Computed values

Q: What does PBE give for NaY2FeO6 (space group P21/c)?
A: The crystallographic density D_x is 4.99 g/cm³ and the crystal binding energy relative to isolated atoms is 5.74 eV atom⁻¹.

Task: estimate the PBE result for ScIr3B2 (space group #191).
Answer: crystallographic density D_x 13.64 g/cm³, energy above the lowest-energy combination of other phases 3 meV per atom, crystal binding energy relative to isolated atoms 7.05 eV atom⁻¹ and density of states at the Fermi level 0.17 per eV per atom

Q: What does r2SCAN+rVV10 give for Cs2SnAs2 (space group #72)?
A: The crystallographic density D_x is 4.52 g/cm³, the energy above the lowest-energy combination of other phases is -42 meV per atom and the crystal binding energy relative to isolated atoms is 2.83 eV atom⁻¹.

Q: What does r²SCAN give for SmMgTl (space group #189)?
A: The crystallographic density D_x is 7.98 g/cm³, the energy above the lowest-energy combination of other phases is -134 meV per atom and the density of states at the Fermi level is 0.10 per eV per atom.

Q: What does r2SCAN+rVV10 give for HfSe2S (space group #62)?
A: The crystallographic density D_x is 6.86 g/cm³, the energy above the lowest-energy combination of other phases is -6 meV per atom and the crystal binding energy relative to isolated atoms is 5.06 eV atom⁻¹.

Q: What does r2SCAN+D4 give for SiICl2 (space group #12)?
A: The crystallographic density D_x is 2.64 g/cm³ and the energy above the lowest-energy combination of other phases is 39 meV per atom.

Q: What does r2SCAN+D3 give for Al2SbAsTe6 (space group Pm)?
A: The crystallographic density D_x is 5.28 g/cm³.

Task: estimate the r²SCAN result for SrMg3Ir2 (space group #191).
Answer: crystallographic density D_x 7.30 g/cm³, crystal binding energy relative to isolated atoms 3.71 eV atom⁻¹ and density of states at the Fermi level 0.62 per eV per atom

Task: estimate the r²SCAN result for K2PtAs2 (space group #63).
Answer: crystallographic density D_x 5.14 g/cm³, energy above the lowest-energy combination of other phases 178 meV per atom, crystal binding energy relative to isolated atoms 3.07 eV atom⁻¹ and density of states at the Fermi level 0.738 per eV per atom

Task: estimate the r²SCAN result for BiZrF7 (space group #4).
Answer: crystallographic density D_x 4.85 g/cm³, energy above the lowest-energy combination of other phases 26 meV per atom and crystal binding energy relative to isolated atoms 4.95 eV atom⁻¹

Task: estimate the r2SCAN+D4 result for SbCl3F2 (space group I4).
Answer: crystallographic density D_x 2.98 g/cm³ and energy above the lowest-energy combination of other phases 5 meV per atom

Q: What does r²SCAN give for Na2BaSi2O6 (space group #4)?
A: The crystallographic density D_x is 3.60 g/cm³, the energy above the lowest-energy combination of other phases is 8 meV per atom and the crystal binding energy relative to isolated atoms is 5.64 eV atom⁻¹.